[PBE0-D3(BJ)//ωB97X-D3(BJ)] gas-phase dissociative electron attachment e⁻ + ZnMe2(NHMe2) → ZnMe(NHMe2) + CH3⁻ (remark: not checked against measurements): thermochemical threshold energy at 0 K = 3.13 eV
[scalar-relativistic r2SCAN] isolated system of one neutral fluorine atom and one neutral calcium atom, lowest state found, φ defined by V(r) = (Z_1Z_2e²/4πε_0r)φ(r) (remark: not checked against measurements): screening function (0.9 Å apart) = 0.0171, screening function (1 Å apart) = 0.0117, screening function (1.1 Å apart) = 0.00771, screening function (1.2 Å apart) = 0.00459, screening function (1.3 Å apart) = 0.00203, screening function (1.4 Å apart) = -8.55e-06
[r2SCAN + harmonic transition-state theory] Al2Cu [I4/mcm], F(i) migration, direction of minimum diffusivity, lying in the (001) plane (remark: not checked against measurements): log10 of the diffusivity in m²/s (100 °C) = -25.0, log10 of the diffusivity in m²/s (400 °C) = -16.6, log10 of the diffusivity in m²/s (800 °C) = -12.7, activation energy of diffusion (Arrhenius slope at 400 °C) = 1.40 eV, log10 of the diffusion prefactor D0 in m²/s (400 °C) = -6.1
[harmonic transition-state theory on r2SCAN+rVV10//rev-vdW-DF2] reaction Ti(NH2)CpCl2* → TiCpCl2* + NH2* on N/Ti-terminated TiN(100) (remark: the same calculation in rev-vdW-DF2 missed its lab check on barriers): log10 of the forward rate constant in s⁻¹ (200 °C) = 4.4, log10 of the forward rate constant in s⁻¹ (300 °C) = 5.9, log10 of the forward rate constant in s⁻¹ (400 °C) = 7.0, log10 of the backward rate constant in s⁻¹ (300 °C, per site at unit coverages) = 7.7
[r²SCAN] low-density a-InGaZnO4 (ρ = 5.53 g/cm³), O atom (bonded to 1 In and 2 Ga; 3.04 Å from the defect) at an O vacancy holding two H (charge 0; as two H on metals; the missing O was bonded to 2 In and 2 Zn; nearest metals In at 2.0 Å, Zn at 2.2 Å, In at 2.3 Å, Zn at 2.5 Å and Zn at 3.5 Å) (remark: such values missed their lab check; a learned potential made the glass): quadrupole coupling C_Q of ¹⁷O = 3.94 MHz, field-gradient asymmetry η = 0.39
[PBEsol ΔSCF on r2SCAN+rVV10 geometries] CoSi2(111) (bare, Si-Co-Si termination), Cl atom (bonded to Si and Co of the surface; one of 2 alike) of reacted Cl2 (split into 2 × Cl (on Co and Si)), coverage = 0.91/nm2 (remark: its lab check passed, but had no case like this; other products may be lower): core-level Cl 2p3/2 binding energy (from the Fermi level, calibrated to one measured line) = 198.81 eV
[HSE] monoclinic HfO2 [P21/c], Ni(Hf), charge +1, spin 1/2, about C1 symmetry, nucleus: O with 1 Ni at 1.87 Å and 3 Hf at 2.18 to 2.31 Å, 3.82 Å from the atom with the most spin (remark: a lower, rearranged state exists; the ground state is unsure): isotropic ¹⁷O hyperfine coupling a = 5.43 MHz, axial ¹⁷O hyperfine coupling b (A∥ = a + 2b) = 2.10 MHz, quadrupole coupling eQVzz/h of ¹⁷O = -7.76 MHz, field-gradient asymmetry η = 0.12, net spin on the atom (in its Voronoi cell) = -0.013 electrons, net s spin on the atom (in its PAW sphere) = -0.001 electrons
[transition-state theory on r2SCAN+rVV10] Ge(111):H with one H bonded to each outermost Ge, reaction Ge-H* + Hf(NMe2)4 → Ge-Hf(NMe2)3* + HNMe2 (ligand exchange on a hydrogen-ended surface), lateral cell area of 1.25 nm² (remark: not checked against measurements): log10 of the rate constant of crossing the barrier in s⁻¹ (from the adsorbed state, 100 °C) = 7.5, log10 of the rate constant of crossing the barrier in s⁻¹ (from the adsorbed state, 200 °C) = 8.5, log10 of the rate constant of crossing the barrier in s⁻¹ (from the adsorbed state, 300 °C) = 9.1, log10 of the rate constant of crossing the barrier in s⁻¹ (from the adsorbed state, 400 °C) = 9.6
[ωB97M-V//ωB97X-D3(BJ)] gas-phase dissociative electron attachment e⁻ + TaF5(NCMe) → TaF4(NCMe) + F⁻, NCMe: acetonitrile (remark: not checked against measurements): thermochemical threshold energy at 0 K = 2.86 eV
[r2SCAN+rVV10] organosilicate glass (SiCOH) with CH3/Si = 2/3 (Si27C18O45H54 model), one NO molecule, most stable site in a single supercell, center 2.6 Å from the nearest unperturbed host atom, shortest guest–host distance d(O–H) = 2.54 Å, static (remark: the glass is a bond-switching model; the search can miss sites where the gas takes an electron or reacts): harmonic wavenumber of the guest with the glass held still (highest mode) = 1980 cm-1, harmonic wavenumber of the guest with the glass held still (2nd highest mode) = 130 cm-1, harmonic wavenumber of the guest with the glass held still (3rd highest mode) = 110 cm-1, harmonic wavenumber of the guest with the glass held still (4th highest mode) = 90 cm-1, harmonic wavenumber of the guest with the glass held still (5th highest mode) = 70 cm-1, harmonic wavenumber of the guest with the glass held still (6th highest mode) = 60 cm-1
[RPBE] asymmetric 22.6° grain boundary (13 -11 3)/(7 13 -9) (Σ13) in bcc Mo (remark: not checked against measurements): grain boundary energy = 1.9 J/m²
[HSE06-D3(BJ)//r2SCAN+rVV10] periodic bulk crystal of CoCl2 [R-3m], etch reaction CoCl2(s) + 2 NH3(g) → CoCl2(NH3)2(g) (remark: only r2SCAN+rVV10 has a lab check's verdict; another spin state is close in energy): overall reaction energy per atom removed = 0.04 eV
[r2SCAN-D4/SMD//B3LYP-D4] attack of HF2⁻ in water that splits the Si–O bond of the anionic borosilicate glass model cluster [SiF3–OB(OH)3]⁻, associative pathway, 3 additional explicit waters, etchant concentration 1 mol/L (remark: this method missed its lab check; the change with temperature is unreliable; continuum solvation is poor at so high a charge): log10 of the Eyring rate per bond in s⁻¹ (80 °C, 1 mol/L of etchant) = 7.9
[transition-state theory on rev-vdW-DF2//r2SCAN+rVV10] W(110) (clean surface), reaction Mo(CO)6 → Mo(CO)6* (between the inhibitors) at a full inhibitor layer of bis(dimethylamino)dimethylsilane (bound by SiMe2(NMe2)2 → SiC4H12N* + C2H6N*; 1.3 per nm²), 1.48 nm² supercell, gas pressure 10 Pa (remark: not checked against measurements; from a constrained structure, not a true saddle; the inhibitors move aside, over an unknown barrier; the top may be a constrained point on the way into the layer; with estimated vibrations): log10 of the net rate per site in s⁻¹, ignoring competing reactions (150 °C) = -3.5, log10 of the net rate per site in s⁻¹, ignoring competing reactions (250 °C) = -3.3, log10 of the net rate per site in s⁻¹, ignoring competing reactions (350 °C) = -3.1
[rev-vdW-DF2//r2SCAN+rVV10] amorphous Si3N4 with 4.3×10¹⁴ cm⁻² NH2 and 4.3×10¹⁴ cm⁻² NH, Mo(CO)6 adsorbed on a full inhibitor layer of benzenethiol (bound by PhSH + NH2* → C6H5S* + NH3; 3.4 per nm²), less one molecule per cell,, slab cell with a surface area of 1.16 nm² (remark: not checked against measurements; one patch of a glass that a learned potential made; the slab has a lower form): molecular adsorption energy (negative if bound) = -0.40 eV
[scalar-relativistic Hartree-Fock] isolated system of one neutral aluminum atom and one neutral tin atom, lowest-energy state found, with respect to the isolated atoms (remark: not checked against measurements; the basis may hold a barely bound electron too tightly): interaction energy (0.4 Å apart) = 2322.9 eV
[PBEsol ΔSCF on r2SCAN+rVV10 geometries] α-cristobalite SiO2(101) with 4.9 Cl per nm², surface Si atom (bonded to 4 O; 2.9 Å below the surface's top heavy atom; one of 4 alike) (remark: its lab check passed, but had no case like this): core-level Si 2p3/2 binding energy (from the vacuum level, calibrated to one measured line) = 108.83 eV
[r2SCAN+rVV10] wurtzite Al0.75Sc0.25N doped with Ti (12.5% of cation sites), charge-compensated by cation vacancies (4.17% of cation sites), zero external stress, random alloy modelled by one Al28Sc12Ti6N48 SQS: volume per cation site = 22.51 Å³, c/a ratio = 1.448, mean internal parameter u = 0.4191
[r2SCAN+rVV10] Cu lattice-matched in-plane to an Au(110) substrate (remark: this method missed its lab check on wetting; two layers have merged into one denser, buckled layer): energy per atom to add monolayer 3 from the unstrained bulk metal = -0.07 eV
[harmonic transition-state theory on RPBE//rev-vdW-DF2] reaction Sc(CH3CH(CH2)CH3)Cp2* → ScCp2* + CH3CH(CH2)CH3* on Al/Sc-terminated Al3Sc(111) (remark: a pose with a barely broken bond is lower): log10 of the forward rate constant in s⁻¹ (200 °C) = 12.1, log10 of the forward rate constant in s⁻¹ (300 °C) = 12.4, log10 of the forward rate constant in s⁻¹ (400 °C) = 12.6
[GGA-PBEsol] Ga-doped polar orthorhombic ZrO2 (Pca2₁) with Ga on 6.25% of cation sites and charge-compensating vacancies on 1.56% of O sites, (001) film, biaxial strain ε = +3%, one quasi-random cation arrangement in a Zr30Ga2O63 cell (remark: not checked against measurements; the polar phase is strongly distorted): lattice constant a = 5.405 Å, lattice constant b = 5.192 Å, lattice constant c = 4.982 Å
[LDA + Kubo-Greenwood on PBEsol geometries] Cu [Fm-3m], randomly distributed O interstitials, 12.0 defects per 100 lattice sites, static lattice, directionally averaged (remark: not checked against measurements): residual resistivity = 94.0 μΩ cm, residual resistivity per defect concentration = 7.8 μΩ cm per % of sites
[r2SCAN ΔSCF on HSE06 geometries] Al2O3-covered Al0.25Ga0.75N(0001), O atom (bonded to 3 Al at 1.70 to 2.01 Å; 2.6 Å from the defect's centre; 2.9 Å into the amorphous Al2O3 from the interface at the N face (000-1) of Al0.25Ga0.75N) at an O vacancy (charge 0; 1.1 Å into the amorphous Al2O3 from the interface at the N face (000-1) of Al0.25Ga0.75N) in a stack (remark: atoms' shifts narrowly missed their lab check; one small model of the interface; the glass has partly ordered; atoms move off their sites): core-level O 1s binding-energy shift (relative to the same atom without the defect) = -0.34 eV
[r2SCAN-D4/SMD//B3LYP-D4 with 12 explicit outer waters] ligand-exchange equilibrium [Ge(OH)5]⁻ + C3H4O4 ⇌ [Ge(C3H2O4)(OH)3(H2O)]⁻ + H2O in water, ligand, in any protonation state: malonate (remark: not checked against measurements, and ωB97M-V/SMD's mean absolute error on binding constants is 1.8 log units): log10 of the equilibrium constant at 25 °C = 5.9
[r2SCAN on r2SCAN+rVV10 geometries] 4H-SiC(0001), with one OH on each top Si atom, surface O atom (bonded to Si, and to Hf of the adsorbate; 0.1 Å above the adsorbate-free surface's top heavy atom) beside reacted Hf(NMe2)4 (turned into C8H25HfN4 (with H from the slab, on O)), coverage 1.02 per nm² (remark: an idealized termination; other products may be lower): Bader charge of O (ground state) = -1.51 e, Bader charge of O (with the core hole, counting its charge) = -0.88 e
[HSE06-D3(BJ)//r2SCAN+rVV10] alpha-AlF3(11-20), reaction Al(NH3)* + 3 F* → Al vacancy + AlF3(NH3)(g) at a top Al atom (originally bonded to 5 F), A = 1.39 nm² per surface cell (remark: not checked against measurements): desorption energy of the etch product = 4.24 eV
[rev-vdW-DF2] CH3CC on the Ru/Si-terminated CsCl-type RuSi(110) surface: shortest bond from adsorbate C to surface Si = 1.80 Å, shortest bond from adsorbate C to surface Ru = 2.19 Å, longest C-C bond length within the adsorbate = 1.48 Å, C-H bond length within the adsorbate = 1.10 Å
[r2SCAN+rVV10] AlN(10-10), with one NH2 on each top Al and one H on each top N, after adsorbing 2.2 HCl per nm², A = 0.93 nm² per surface cell: mean Bader charge (added H bonded to 1 N) = 0.46 e, mean H-N bond length (added H bonded to 1 N) = 1.038 Å
[r2SCAN + Landauer transport] Σ5 (110)/(7-10)[001] asymmetric tilt grain boundary in fcc Rh (remark: this method missed its lab check; may not be converged): specific resistance = 0.463 fΩ m², mean electron reflection probability (incident from the (110) grain) = 51.5 %, mean electron reflection probability (incident from the (7-10) grain) = 52.7 %, Landauer conductance per area = 1.126 ×10¹⁵ S/m²
[r²SCAN] amorphous indium gallium zinc oxide with an atomic ratio of In:Ga:Zn = 5:1:6, O atom (bonded to 2 In, 1 Ga and 1 Zn; 2.96 Å from the defect) at interstitial H (charge -1; as H on metal; nearest metals Zn at 1.7 Å, Zn at 1.8 Å, Zn at 2.7 Å, Zn at 3.1 Å and Zn at 3.2 Å) (remark: not checked against measurements; a learned potential made the glass; usually not the lowest form at this charge; without the cell's charged background, about 0.2 eV higher per unit of positive charge; with the core hole its sign may differ): initial-state O 1s binding-energy shift (relative to its element's mean in the defect-free film) = 0.61 eV, initial-state O 1s binding-energy shift (relative to the same atom without the defect) = -0.01 eV
[r²SCAN] amorphous indium gallium zinc oxide with an atomic ratio of In:Ga:Zn = 2:1:1, O atom (bonded to 2 In and 2 Ga; 3.49 Å from the defect) at interstitial H (charge +1; as a hydroxyl; nearest metals Zn at 2.3 Å, Zn at 2.3 Å, In at 2.6 Å, Ga at 2.8 Å and In at 3.0 Å) (remark: not checked against measurements; a learned potential made the glass; without the cell's charged background, about 0.2 eV higher per unit of positive charge; with the core hole its sign may differ): initial-state O 1s binding-energy shift (relative to its element's mean in the defect-free film) = 0.75 eV, initial-state O 1s binding-energy shift (relative to the same atom without the defect) = -0.08 eV
[r2SCAN ΔSCF] a-In-Ga-O (cation ratio In:Ga = 1:1), Ga atom (neighbours O at 1.84, 1.85 and 1.85 Å; H at 1.61 Å; nearest metal Ga at 3.02 Å; 1.61 Å from the defect) at an O vacancy holding two H (charge 0; as two H on metals; the missing O was bonded to 2 In and 1 Ga; nearest metals Ga at 1.9 Å, In at 2.1 Å, In at 2.2 Å, Ga at 3.6 Å and In at 3.7 Å) (remark: not checked against measurements; a learned potential made the glass): core-level Ga 2p binding-energy shift (relative to its element's mean in the defect-free film) = 0.00 eV